Calculated properties

ωB97M-V/SMD//B3LYP-D4 run on third intermediate along the hydrolysis pathway of SiO2 in water, modeled as Si-O bond cleavage in the Si(OH)F2-OSiH3 cluster, 4 further explicit waters, in pure water, associative path; at this point: adduct finished: WBI of the Si–O bond to the leaving group = 0.39, IAO net charge q(Si) of the central atom = 1.97 e, IAO charge on the leaving O = -0.87 e
ωB97M-V/SMD//B3LYP-D4 run on the first intermediate in the aqueous cleavage of the Si-O bond of Si(OH)3-OH by H3PO4, 6 further explicit waters, etchant at 1 mol/L, associative path; at this point: adduct finished: WBI of the Si–O bond to the leaving group = 0.67, IAO net charge q(Si) of the central atom = 1.87 e, IAO charge on the leaving O = -0.88 e
ωB97M-V/SMD//B3LYP-D4 run on transition state 2 of the aqueous H3O⁺ acid hydrolysis cleaving Si-O in Si(OH)2F-OSi(OH)3, a cluster representing SiO2, 2 further explicit waters, etchant at 1 mol/L, associative path; at this point: H transfer finished: WBI of the Si–O bond to the leaving group = 0.44, IAO net charge q(Si) of the central atom = 1.96 e, IAO charge on the leaving O = -0.90 e
ωB97M-V/SMD//B3LYP-D4 run on fourth transition state in the aqueous cleavage of the Si-O bond of SiF3-OSi(OH)3 (a cluster model of SiO2) by H2O2 (keeping its O-O bond), 3 further explicit waters, etchant at 1 mol/L, associative path; at this point: Si-O breaks and H transfer finished: WBI of the Si–O bond to the leaving group = 0.16, IAO net charge q(Si) of the central atom = 1.99 e, IAO charge on the leaving O = -0.88 e
ωB97M-V/SMD//B3LYP-D4 run on second transition state in the aqueous cleavage of the Si-O bond of Si(OSiH3)(CH3)2-OSiH3 (a cluster model of a low-k organosilicate) by HF2⁻ with NH4⁺, 3 further explicit waters, etchant at 1 mol/L, its parts already together, associative path; at this point: Si-O breaks and 2 H transfers finished: WBI of the Si–O bond to the leaving group = 0.40, IAO net charge q(Si) of the central atom = 1.68 e, IAO charge on the leaving O = -0.92 e
ωB97M-V/SMD//B3LYP-D4 run on second transition state in the aqueous cleavage of the Si-O bond of Si(CH3)2(OH)-OH (a cluster model of a low-k organosilicate) by water, 3 further explicit waters, in pure water, associative path; at this point: H transfer finished: WBI of the Si–O bond to the leaving group = 0.55, IAO net charge q(Si) of the central atom = 1.68 e, IAO charge on the leaving O = -0.76 e
ωB97M-V/SMD//B3LYP-D4 run on first transition state in the aqueous cleavage of the Si-O bond of Si(CH3)2-O in the ring Si(CH3)2O(SiH2O) (a cluster model of a low-k organosilicate) by F⁻, 3 further explicit waters, etchant at 1 mol/L, associative path; at this point: Si-F forms finished: WBI of the Si–O bond to the leaving group = 0.62, IAO net charge q(Si) of the central atom = 1.68 e, IAO charge on the leaving O = -1.06 e, Wiberg bond index of the forming Si–F bond = 0.08
ωB97M-V/SMD//B3LYP-D4 run on the second transition state in the aqueous cleavage of the Si-O bond of Si(CH3)2(OH)-OSi(OH)3 (a cluster model of a low-k organosilicate) by HO2⁻ (keeping its O-O bond), 3 further explicit waters, etchant at 1 mol/L, associative path; at this point: Si-O breaks finished: WBI of the Si–O bond to the leaving group = 0.17, IAO net charge q(Si) of the central atom = 1.67 e, IAO charge on the leaving O = -1.04 e
ωB97M-V/SMD//B3LYP-D4 run on fourth transition state in the aqueous cleavage of the Si-O bond of Si(OH)2-O in the ring Si(OH)2O(SiH2O)3 (a cluster model of SiO2) by HF with HCl, 3 further explicit waters, etchant at 1 mol/L, its parts already together, associative path; at this point: Si-O breaks finished: WBI of the Si–O bond to the leaving group = 0.23, IAO net charge q(Si) of the central atom = 1.94 e, IAO charge on the leaving O = -0.86 e
ωB97M-V/SMD//B3LYP-D4 run on first reaction intermediate in the hydrolytic scission of the Si–O linkage of Si(OH)2F–OSi(OH)3 (modelling SiO2) by H2O in water, 1 further explicit water, in pure water, associative path; at this point: adduct finished: WBI of the Si–O bond to the leaving group = 0.68, IAO net charge q(Si) of the central atom = 1.95 e, IAO charge on the leaving O = -1.03 e
ωB97M-V/SMD//B3LYP-D4 run on second transition state for Si–O bond cleavage in Si(OSiH3)(OH)2-OSiH3 (SiO2 cluster model) by H3PO4 in aqueous solution, no further explicit waters, etchant at 1 mol/L, associative path; at this point: Si-O breaks finished: WBI of the Si–O bond to the leaving group = 0.21, IAO net charge q(Si) of the central atom = 1.91 e, IAO charge on the leaving O = -0.84 e
ωB97M-V/SMD//B3LYP-D4 run on first reaction intermediate in the hydrolytic scission of the Si–O linkage of Si(OH)F2–OSiH3 (modelling SiO2) by H2O in water, 1 further explicit water, in pure water, associative path; at this point: adduct finished: WBI of the Si–O bond to the leaving group = 0.70, IAO net charge q(Si) of the central atom = 1.98 e, IAO charge on the leaving O = -1.03 e
ωB97M-V/SMD//B3LYP-D4 run on second intermediate in the aqueous cleavage of the Si-O bond of Si(NH2)2(OH)-OSiH3 (a cluster model of silicon oxynitride) by HF2⁻ with NH4⁺, 3 further explicit waters, etchant at 1 mol/L, its parts already together, associative path; at this point: adduct finished: WBI of the Si–O bond to the leaving group = 0.70, IAO net charge q(Si) of the central atom = 1.90 e, IAO charge on the leaving O = -1.02 e, Wiberg bond index (WBI) for the new Si-F bond = 0.57
ωB97M-V/SMD//B3LYP-D4 run on second transition state in the aqueous cleavage of the Si-O bond of Si(C6H5)(OH)2-OSiH3 (a cluster model of a low-k film or a silane's monolayer) by F⁻, 3 further explicit waters, etchant at 1 mol/L, associative path; at this point: Si-O breaks finished: WBI of the Si–O bond to the leaving group = 0.22, IAO net charge q(Si) of the central atom = 1.83 e, IAO charge on the leaving O = -1.03 e
ωB97M-V/SMD//B3LYP-D4 run on third transition state in the aqueous cleavage of the Si-O bond of SiF3-OHf(OH)3 (a cluster model of a silicate of Hf) by water (helped by H3PO4), 3 further explicit waters, etchant at 1 mol/L, associative path; at this point: Si-O forms finished: WBI of the Si–O bond to the leaving group = 0.53, IAO net charge q(Si) of the central atom = 2.01 e, IAO charge on the leaving O = -0.84 e, Wiberg bond index of the forming Si–O bond = 0.04
ωB97M-V/SMD//B3LYP-D4 run on initial intermediate of aqueous acid hydrolysis with H3O⁺ of the Si-O bond in Si(OH)2F-OSi(OH)3, a cluster model for SiO2, 1 further explicit water, etchant at 1 mol/L, associative path; at this point: adduct finished: WBI of the Si–O bond to the leaving group = 0.69, IAO net charge q(Si) of the central atom = 1.97 e, IAO charge on the leaving O = -1.02 e